Calculated properties

Formula  Case  Functional  Remark  Result
shorted metal-ferroelectric-metal structure of Pca2_1 HfO2(001) with W(110) as top and bottom electrodes  8 cation planes thick, bcc W strained to fit the film, abrupt single-domain model, polarization counted from cubic fluorite, polarized from bottom to top, with one O moved from the film's outermost layer into the electrode at the top interface, one per 79 Å², neutral cell  r2SCAN+rVV10  not checked against measurements  distance from the vacancy to the nearest W atom after relaxation 2.07 angstrom; distance from the vacancy to the nearest O atom after relaxation 2.17 angstrom; distance from the vacancy to the nearest Hf atom after relaxation 2.04 angstrom; optimized distance between the moved O and the nearest W atom 1.96 angstrom
Si on Co sites at the coincidence-matched interface of Ta-terminated WC-type TaN(0001) with B20 CoSi(001)  interface area per antisite atom 1.54 nm², commensurate at 8:21 surface cells, 0° twist, TaN strains -0.5% / -1.5%  RPBE  the same calculation in r2SCAN missed its lab check; an idealized interface, with no sites tried inside the TaN; the interface was relaxed in a higher electronic state; the host has moments that may be an artifact; the conductor would break within itself first  Rice–Wang ΔW_sep per antisite atom, antisite on the TaN fracture surface (negative = embrittling) -1.04 eV
clean Rh(111)  recoil ejection of Rh from the surface, outermost Rh atom (9 Rh–Rh bonds to the surface) given a recoil energy of 7.48 eV along the outward normal, 0.75 nm² cell, 0 K, single trajectory  r2SCAN molecular dynamics  -  height gained by the rhodium atom after 15 fs 0.55 angstrom; height gained by the rhodium atom after 30.61 fs 1.09 angstrom; height gained by the rhodium atom after 44.8 fs 1.53 angstrom; height gained by the rhodium atom after 64.11 fs 2.07 angstrom; height gained by the rhodium atom after 83.07 fs 2.51 angstrom; height gained by the rhodium atom after 110.9 fs 3.04 angstrom
substitutional carbon on the oxygen site with additional hydrogen in the vicinity of the amorphous Al2O3/bixbyite In2O3(001) interface  2.5 Å past interface 1 into the bixbyite In2O3  HSE  one site in one model; the defect moves or rebonds away from this site; an unsure charge correction; the passivant doesn't stay bonded at the defect; includes a wider rearrangement of the stack; its depth differs with its charge; not checked against measurements  binding energy (positive if bound) relative to interstitial H 7.3 Å into the bixbyite In2O3 (Fermi level at the VBM of bixbyite In2O3) 0.97 eV; binding energy (positive if bound) relative to interstitial H 7.3 Å into the bixbyite In2O3 (Fermi level at mid-gap of bixbyite In2O3) 0.97 eV
MoF6 on the hydroxylated (111) surface of cubic bixbyite In2O3, 3.4 bridging OH nm⁻²  coverage 0.56 per nm², reacted: split into MoOF5 (with O from the surface, on In) and F (on In), 1 Mo-F bond opened  r2SCAN+rVV10  not checked against measurements; other products may be lower  E_ads for reactive adsorption from the gas phase (negative if exothermic) -3.15 eV
zircon-type ZrSiO4  Si monovacancy, charge 0, spin 1, about C1 symmetry, nucleus: Si with 4 O at 1.62 to 1.64 Å, 3.07 Å from the atom with the most spin  HSE  a lower, rearranged state exists; the state is in doubt  spin density integrated over the atom's Voronoi cell 0.000 electrons
amorphous SiO2 with 4.1 OH per nm²  band of the bend of OH bonded to Si (mixed with the Si-O stretch of OH bonded to Si; the 2nd highest in wavenumber of 3 such; one mode per cell) at the reacting site before the step O-H* + O-Hf(OH)3* → (O)2Hf(OH)2* + H2O (earlier: HfCl4 binds at O-H and loses Cl as HCl, then H2O replaces the grafted group's Cl with OH, releasing HCl (three times)), 1.5 nm² cell  r2SCAN+rVV10  such values missed their lab check in r2SCAN+rVV10; one small patch, and a learned potential made the glass  harmonic wavenumber 1032 cm^-1
amorphous In-Ga-Zn oxide (In:Ga:Zn = 1:1:4)  metal with a share of the trapped electrons at an O vacancy holding one H (charge -1; with two electrons trapped on metals)  HSE06 ΔSCF on r2SCAN geometries  not checked against measurements; a learned potential made the glass; some sites may ionize in a larger cell; some sites include a lasting rearrangement of the glass; most sites are probably less stable than at charge +1  1-standard-deviation spread of the Ga 2p XPS chemical shift over the 7 sites at which that atom is gallium 0.51 eV